Calculated properties

crystal & space group & method & theoretical E$_g$^dir [eV] & volumetric mass density [g/cm3] \\
\hline
Y$_3$O$_2$NS & #186 & HSE & 3.40 & 4.86 \\